Calculated properties

r²SCAN gives tetragonal potassium lithium tin bromide (KLiSn4Br10) [I422] a calculated band gap of 2.6 eV.
HSE gives tetragonal intermetallic Ba6MgLi [I4/mmm] an energy of formation of 0.0 eV per atom.
LDA predicts that trigonal Al3F4S4Sc [P3m1] has a mean electron mass of 0.98 electron masses.
GGA-PBEsol predicts that hexagonal ordered Hg0.5Cd0.5Te [P63mc] has a volume of 34 Å³ per atom.
r²SCAN predicts that tetragonal ordered Hf0.75Ti0.25O2 [I-42m] (remark: doubtful: the cell is unstable against strain in DFT) has an elastic constant C11 of 412.4 GPa, an elastic constant C12 of 195.1 GPa, an elastic constant C13 of 101.0 GPa, an elastic constant C33 of 329.1 GPa and an elastic constant C44 of 7.00 GPa.
r²SCAN predicts that tetragonal lanthanum cobalt nickel arsenide (LaCoNiAs2) [P4/nmm] has a lattice constant a of 4.217 Å, a lattice constant c of 9.417 Å, a density of 8.058 g/cm³ and a mean distance to the nearest neighbour of 2.544 Å.
TM predicts that monoclinic CaCl2O6 [C2/c] has a calculated smallest direct gap of 5.024 eV.
HSE predicts that orthorhombic intermetallic FeAu2In [Pmmm] (+1.5% uniaxial strain along [100]) has a density of states within about 0.4 eV of the Fermi level of 0.290 states/eV per atom, a largest spin moment on one atom of 3.334 μB, an energy relative to the unstrained cell of 0.892 meV/atom and a uniaxial stress, positive in tension of 0.898 GPa.
TASK gives hexagonal tantalum cobalt boride (TaCo3B2) [P6/mmm] a density of states within about 0.2 eV of the Fermi level of 0.439 states/eV per atom.
GGA-PBEsol predicts that monoclinic lutetium cobalt gallium oxide (LuCoGaO4) [Cm] has a net moment of 0.0 μB per atom.
BEEF-vdW predicts that V3Cr5 [P4/mmm] has an energy of formation of -0.1 eV per atom.
r²SCAN gives monoclinic ordered Zn4Al0.5Ga0.5 [C2/m] a shortest distance from Zn to its first shell of neighbours of 2.628 Å and a longest distance from Zn to its first shell of neighbours of 2.854 Å.
GGA-PBEsol gives tetragonal barium lead tantalum sulfide (BaPbTa2S6) [P4/mmm] (remark: without LO-TO splitting) a top optical phonon of 446 cm⁻¹.
r²SCAN predicts that rhombohedral lithium indium bismuth chloride (Li2InBiCl6) [R-3] has a calculated band gap of 3.2 eV.
HSE06+D3 gives rhombohedral Bi3SbSeTe5 [R3m] (+1% biaxial strain in the (0001) plane) a calculated band gap of 0.7 eV.
MS1 predicts that hexagonal platinum copper germanide (PtCu6Ge) [P-6m2] has an energy of formation of -0.1 eV per atom.